Calculated properties

| crystal | symmetry | method | formation energy per atom [eV atom⁻¹] |
|---|---|---|---|
| CsFeScS₃ | Cmcm | DFT (r2SCAN) | -1.54 |
| CaCoAgGe | P4/nmm | DFT (r2SCAN) | -0.27 |
| SrAmO₄ | Pbcm | DFT (r2SCAN) | -2.62 |
| Y2Co3NiAs4 | P-4m2 | DFT (r2SCAN) | -0.74 |
| Bi3ScSe6 | P21/m | r²SCAN+rVV10 | -0.74 |
| BiCo₂GaS₆ | P2₁/m | DFT (r2SCAN) | -0.51 |
| Ti₂FeCo | P4/mmm | DFT (r2SCAN) | -0.32 |
| VMo₅Si₂ | P4̄m2 | DFT (r2SCAN) | -0.40 |
| Ca₂SnSe₃ | P3̄m1 | r²SCAN+rVV10 | -1.67 |
| ZrMnSb₂ | P3̄m1 | DFT (r2SCAN) | -0.55 |
| Y₅CuSe₄ | C2/m | DFT (r2SCAN) | -1.69 |
| Tl₂BaFe₃F₁₂ | C2/m | r²SCAN+U | -2.76 |
| C₆H₆Cl₃N₃O₂ | P2₁/c | r²SCAN+rVV10 | -0.34 |
| Sr₄PdIn₃ | Pmm2 | DFT (r2SCAN) | -0.55 |
| In5Se8 | F-43m | r²SCAN+rVV10 | -0.59 |
| V3W4Mo | P4/mmm | DFT (r2SCAN) | -0.09 |